Calculated properties

PBE predicts that La2NCl3 [Ibam] (+1% biaxial strain in the (001) plane) has a volume per atom of 25.7 Å^3/atom.